- trigonal AgPdAu₂In (P3m1, trigonal): DFT-r2SCAN (remark: doubtful: it includes the strain energy of another functional's geometry) formation energy per atom -0.15 eV atom⁻¹
- tetragonal CuGeOS (P4/nmm, tetragonal): DFT-r2SCAN (remark: doubtful: it includes the strain energy of another functional's geometry) formation energy per atom -0.54 eV atom⁻¹